Simulation summary

1. VPd6In (space group P4/mmm): PET-OMat-S (machine-learned potential) volume 15.5 A^3/atom
2. Hf3CN2 (space group Immm), on the lattice of Ti3CN2: r²SCAN room-temperature resistivity 6.3 μΩ cm
3. ordered Sr3As0.5P1.5 (space group Cm): HSE06 (remark: doubtful: it relaxed to a cell whose proportions differ from the given one's by over 8%) B_0 32 GPa
4. CdSb2 (space group I4_122): PET-OMAD-S (machine-learned potential) E_f 0.03 eV atom⁻¹
5. ZnLiVO4 (space group Cmcm), at 5 GPa: r²SCAN lattice parameter a 5.576 angstrom, cell parameter along the b axis 8.435 angstrom, lattice parameter c 6.125 angstrom, ρ_calc 4.318 g/cm³, nearest-neighbor distance averaged over all atoms 1.775 angstrom, ⟨d⟩ from the Zn site to its 6 NNs 2.078 angstrom; vs experiment: ZnLiVO4 (spinel, Fd-3m): density = 4.34 g/cm³ (high-pressure spinel form, X-ray density)
6. Cs2SCl4Br2 (space group I4/mmm): r²SCAN lattice parameter a 7.525 angstrom, lattice parameter c 10.14 angstrom, ρ_calc 3.467 g/cm³, nearest-neighbor distance averaged over all atoms 2.679 angstrom, nearest-neighbor distance averaged over Cl atoms 2.342 angstrom
7. CdI2-type SiS2, +1% uniaxial strain along [11-20]: ωB97X calculated band gap 6.77 eV
8. ZnAlBO4 (space group I-4), -1.6% biaxial strain in the (001) plane: vdW-DF-cx energy difference ΔE with respect to the unstrained lattice 3.044 meV per atom, mean in-plane stress (negative in compression) -2.793 GPa
9. CdY2O4 (space group Cmcm): r²SCAN calculated smallest valence-to-conduction band gap at the same k-point 3.414 eV
10. HfPdCu (space group P4/nmm): PET-OMat-S (machine-learned potential) B_0 141 GPa
11. ScAuAg2 (space group I4/mmm): MS-B86bl E_f -0.45 eV atom⁻¹
12. VFeSb (space group P6_3/mmc): PET-OMat-S (machine-learned potential) lowest Γ-point phonon frequency excluding acoustic modes (imaginary reported as negative) -37.55 1/cm